First-principles data

[r²SCAN+rVV10] pristine Ir(111), surface Ir atom (bonded to H and 9 Ir, and to Si of the adsorbate; 0.2 Å above the adsorbate-free surface's top heavy atom; one of 3 alike) beside reacted SiH4 (split into SiH (on Ir) and 3 × H (on Ir)), adsorbed at a surface density of 0.98 × 10¹⁴ per cm² (remark: other products may be lower): iridium–hydrogen bond length = 1.60 angstrom, smallest bond length d(Ir–Ir) = 2.66 angstrom, largest bond length d(Ir–Ir) = 2.87 angstrom, Ir–Si(ads) bond length = 2.32 angstrom